crystal, symmetry, case, functional, remark, static dielectric constant κ
Mg2GaPN4, Pmn21, -0.8% biaxial strain in the (001) plane, r2SCAN+D3(BJ), -, 8
SrAl4O7, "C2/c, monoclinic", "+2% biaxial strain in the (001) plane, other dimensions held", GGA-PBEsol, -, 9
ZnHfF6, "Fm-3m, cubic", -, GGA-PBEsol, -, 6
InAlP2, "R3m, rhombohedral", +2% biaxial strain in the (11-20) plane, r²SCAN, -, 11
KNa2POS3, Cm, +4.5% biaxial strain in the (001) plane, GGA-PBEsol, -, 8
KTiF5, "Immm, orthorhombic", -, BLYP+U, -, 14
LiHfIrSn, F-43m, -, r²SCAN, -, 25
SrMg2As2O8, R-3, -, r²SCAN, doubtful: two programs disagree under PBEsol, 16
Rb2LiRhBr6, P-3m1, +3% uniaxial strain along [11-20], r²SCAN, -, 8
Sc2S3, "R-3, rhombohedral", at 1.5 GPa, GGA-PBEsol, -, 20
Al3GaO6, "Pc, monoclinic", -2% uniaxial strain along [010], GGA-PBEsol, -, 14
Ca2ScTaO6, "I4/m, tetragonal", -, r²SCAN, -, 90
LiLuPtSn, "F-43m, cubic", -, SG4, -, 25
CaHfIrAl, F-43m, -, GGA-PBEsol, -, 38
CsMgBeCl5, "P1, triclinic", -, r²SCAN, -, 5
Ba2SiS4, "P21/m, monoclinic", -, GGA-PBEsol, -, 13
RbGaF3, "P-1, triclinic", -, r²SCAN, -, 6
CsLiOsO4, "I-4, tetragonal", -, r²SCAN, doubtful, 5
Mg6SeTe5, R3, -, r²SCAN, -, 7
CsRbAgSb, "P21/m, monoclinic", -, GGA-PBEsol, doubtful, 12
Bi3O4Cl, "P4/mmm, tetragonal", on the lattice of Bi3O4Br, GGA-PBEsol, -, 47
AgGeP, R3m, -, GGA-PBEsol, doubtful, 14
Ca4PbTe5, "I4/mmm, tetragonal", at 2 GPa, GGA-PBEsol, doubtful, 21
BaCa2Bi2, P-3m1, -, r²SCAN, -, 13